DFT results

When Ge in solid solution in iridium dioxide (P42/mnm) (rich limits set by the pure elements or spontaneous vacancies, ignoring other compounds) is calculated with DFT (r2SCAN) (remark: this method missed its lab check), the equilibrium activation energy for diffusion by the Ir vacancy mechanism, relative to its most stable site (Ir-rich limit) is 8.77 eV and the Q (V_Ir mechanism, equilibrium, O-rich, from the most stable site) is 5.91 eV.